Simulation summary

Task: estimate the LDA result for nickel carbide (Ni₃C) (P6₃22, no. 182).
Answer: cell volume per atom 9.2 Å³/atom

Task: estimate the HSE06 result for HfSTe (F-43m).
Answer: bulk modulus B0 39 GPa

Task: estimate the PBEsol result for Ta₄Ni (I4/m, no. 87).
Answer: lowest optical phonon frequency at Γ (imaginary shown as negative) 104.5 cm^-1

Experiment gives SnO2 (P42/mnm) an electron mass of 0.3 m_e (density-of-states).
Q: What does r2SCAN give for tin dioxide (SnO₂) (P2₁/c, no. 14)?
A: The CBM effective mass is 0.25 m_e.